Calculated properties

Compound  Symmetry  Functional  Remark  Mixing energy relative to Na2TlBiI6 and Na2TlBiBr6 in the R3 structure [meV/atom]
Na2TlBiI3Br3  P1  HSE06  doubtful: it includes the strain energy of another functional's geometry  11.21